First-principles data

Crystal	System	Theory	Remark	Result
α-cristobalite SiO2(101) with 4.9 single silanols per nm²	etch step (*O)2ZrF2 + H2O(g) → (*O)ZrF2(OH)···*OH (H2O adding across the Zr-O back bond; once the site has reacted with 1 HF; Zr in place of the reacting Si atom; the site also has a dative bond to *OH), 1.63 nm² cell	HSE06-D3(BJ)//r²SCAN+rVV10	-	calculated energy gap E_g of the thin slab with its surface states prior to the reaction 7.48 eV; slab HOMO energy vs. vacuum before the reaction step -9.22 eV; slab LUMO energy vs. vacuum before the reaction step -1.73 eV; calculated electronic gap of the thin slab model at the TS geometry, counting surface states 7.32 eV; calculated E_g of the thin slab with adsorbed products, surface states included 7.37 eV
H-terminated Si(110) (except at the reaction site)	reaction Si3H8(g) → Si3H7* + H* (dissociative adsorption) at two bonded surface atoms (bare Si and bare Si), simulation box cross-sectional area: 1.25 nm2	HSE06-D3(BJ)//r²SCAN+rVV10	its k-points omit Γ, so the gap may be too wide	calculated initial band gap E_g of the thin slab with its surface states 1.40 eV; slab HOMO energy vs. vacuum before reaction -5.35 eV; energy of the slab's lowest unoccupied state relative to the vacuum level before reaction -3.95 eV; calculated E_gap (thin slab, incl. surface states, TS) 1.91 eV; calculated thin-slab E_g including surface states in the adsorbed-product state 2.49 eV